[harmonic transition-state theory on optB88-vdW//rev-vdW-DF2] reaction Me-amd* → CH3NC(CH3)NCH2* + H* on Ru(10-11), Me-amd: N,N'-dimethylacetamidinate (remark: the same calculation in rev-vdW-DF2 missed its lab check on barriers): base-10 logarithm of the forward reaction rate constant in s⁻¹ at 200 °C = 6.0, base-10 logarithm of the forward reaction rate constant in s⁻¹ at 300 °C = 7.2, base-10 logarithm of the forward reaction rate constant in s⁻¹ at 400 °C = 8.1, log₁₀(k_−1/s⁻¹), reverse step, per site with θ = 1 for each reacting adsorbate, T = 300 °C = 2.8
[harmonic transition-state theory on r2SCAN+rVV10//rev-vdW-DF2] the reaction CH3C(CH2)CH3* + O* → CH3C(CH2)CH2* + OH* on Mo(111) (remark: the same calculation in rev-vdW-DF2 missed its lab check on barriers): log10 of the forward reaction rate per site in s⁻¹ at unit coverages and 200 °C = 5.7, log10 of the forward reaction rate per site in s⁻¹ at unit coverages and 300 °C = 6.9, log10 of the forward reaction rate per site in s⁻¹ at unit coverages and 400 °C = 7.7, log₁₀(k_−1/s⁻¹), reverse step, per site with θ = 1 for each reacting adsorbate, T = 300 °C = 7.9
[harmonic transition-state theory on r2SCAN+rVV10//rev-vdW-DF2] cleavage of adsorbed CNH into NH* and C* at the CsCl-type RuSi(110) surface terminated by Ru and Si atoms (remark: the same calculation in rev-vdW-DF2 missed its lab check on barriers): base-10 logarithm of the forward reaction rate constant in s⁻¹ at 200 °C = -9.5, base-10 logarithm of the forward reaction rate constant in s⁻¹ at 300 °C = -6.0, base-10 logarithm of the forward reaction rate constant in s⁻¹ at 400 °C = -3.5, log₁₀(k_−1/s⁻¹), reverse step, per site with θ = 1 for each reacting adsorbate, T = 300 °C = -4.0
[harmonic transition-state theory on optB88-vdW//rev-vdW-DF2] the reaction Rh(acac)(CO)2* → Rh(acac)(CO)* + CO* on Rh(111), acac: acetylacetonate (remark: the same calculation in rev-vdW-DF2 missed its lab check on barriers): base-10 logarithm of the forward reaction rate constant in s⁻¹ at 200 °C = 10.5, base-10 logarithm of the forward reaction rate constant in s⁻¹ at 300 °C = 10.9, base-10 logarithm of the forward reaction rate constant in s⁻¹ at 400 °C = 11.3, log₁₀(k_−1/s⁻¹), reverse step, per site with θ = 1 for each reacting adsorbate, T = 300 °C = 9.9, reactive sticking coefficient at 300 °C (log10) = 0.0